bare (10-10) surface of AlN, ordered monolayer of the carboxylic acid C3H6O2 (R-COOH → RCOO* + H*, R = ethyl, H* on a surface anion), 1-molecule cell, 3.24 molecules/nm² by rev-vdW-DF2 -> mean number of surface anchoring bonds 2 per molecule, mean O_ads–Al_surf bond length 1.88 Å
pristine Ni(111), ordered monolayer of the thiol C6H6S (R-SH → RS* + ½ H2, R = phenyl), 2-molecule cell, 4.81 molecules/nm² by rev-vdW-DF2 -> mean number of surface anchoring bonds 3 per molecule, mean S_ads–Ni_surf bond length 2.20 Å
bare RuAl(110), ordered monolayer of the phosphonic acid C2H7O3P (R-PO(OH)2 → RPO3H* + ½ H2, R = ethyl), 3.19 molecules per nm², 2 per cell by rev-vdW-DF2 (remark: r2SCAN+rVV10's magnetism here may be an artefact) -> mean number of surface anchoring bonds 2 per molecule, mean O_ads–Al_surf bond length 1.90 Å, mean O_ads–Ru_surf bond length 2.22 Å
pristine Ag(111), ordered monolayer of the phosphonic acid C12H11O3P (R-PO(OH)2 → RPO3H* + ½ H2, R = biphenyl-4-yl), 2-molecule cell, 4.63 molecules/nm² by rev-vdW-DF2 -> mean number of surface anchoring bonds 3 per molecule, mean O_ads–Ag_surf bond length 2.33 Å
bare monoclinic ZrO2(-111) substrate, ordered monolayer of the thiol C6HF5S (R-SH → RS* + H*, R = pentafluorophenyl, H* on a surface anion), 1-molecule cell, 2.25 molecules/nm² by rev-vdW-DF2 -> mean number of surface anchoring bonds 2 per molecule, mean S_ads–Zr_surf bond length 2.80 Å
bare tetragonal SrTiO3(001), TiO2-ended, ordered monolayer of C6H6O (R-OH → RO* + H*, R = phenyl, H* on a surface anion), 3.3 molecules per nm², 1 per cell by rev-vdW-DF2 -> mean number of surface anchoring bonds 2 per molecule, O(molecule)–Ti(surface) bond length 1.88 Å, C(molecule)–Ti(surface) bond length 2.77 Å
pristine Cu(100), ordered monolayer of the thiol C7H8S (R-SH → RS* + ½ H2, R = benzyl), 2-molecule cell, 4.51 molecules/nm² by rev-vdW-DF2 (remark: without the metal adatoms that real thiolates bind) -> mean number of surface anchoring bonds 4 per molecule, mean S_ads–Cu_surf bond length 2.41 Å
pristine Al(111), ordered monolayer of the carboxylic acid C7HF5O2 (R-COOH → RCOO* + ½ H2, R = pentafluorophenyl), 2-molecule cell, 4.15 molecules/nm² by rev-vdW-DF2 -> mean number of surface anchoring bonds 2 per molecule, mean O_ads–Al_surf bond length 1.90 Å
pristine W(110), ordered monolayer of the amine C6H7N (R-NH2 → RNH2*, R = phenyl), 1-molecule cell, 3.54 molecules/nm² by rev-vdW-DF2 (remark: a ring has leant over, and binds through its carbons) -> mean number of surface anchoring bonds 6 per molecule, mean C_ads–W_surf bond length 2.39 Å
bare (1-102) surface of α-Al2O3, ordered monolayer of the carboxylic acid C7H6O2 (R-COOH → RCOO* + H*, R = phenyl, H* on a surface anion), 2-molecule cell, 4.11 molecules/nm² by rev-vdW-DF2 -> mean number of surface anchoring bonds 2 per molecule, mean O_ads–Al_surf bond length 1.91 Å
bare Au(111), ordered monolayer of the carboxylic acid C13H10O2 (R-COOH → RCOO* + ½ H2, R = biphenyl-4-yl), 3.92 molecules per nm², 2 per cell by rev-vdW-DF2 (remark: without the herringbone reconstruction) -> mean number of surface anchoring bonds 2 per molecule, mean O_ads–Au_surf bond length 2.24 Å
pristine Co(0001), ordered monolayer of the phosphonic acid C7H9O3P (R-PO(OH)2 → RPO3H* + ½ H2, R = benzyl), 2-molecule cell, 4.76 molecules/nm² by rev-vdW-DF2 -> mean number of surface anchoring bonds 3 per molecule, mean O_ads–Co_surf bond length 2.11 Å
bare (110) surface of NiAl, ordered monolayer of the carboxylic acid C7HF5O2 (R-COOH → RCOO* + ½ H2, R = pentafluorophenyl), 1-molecule cell, 2.89 molecules/nm² by rev-vdW-DF2 -> mean number of surface anchoring bonds 2 per molecule, mean O_ads–Al_surf bond length 1.89 Å
pristine Rh(111), ordered monolayer of C6H6O (R-OH → RO* + ½ H2, R = phenyl), 2-molecule cell, 4.6 molecules/nm² by rev-vdW-DF2 -> mean number of surface anchoring bonds 2.5 per molecule, mean O_ads–Rh_surf bond length 2.16 Å, C(molecule)–Rh(surface) bond length 2.20 Å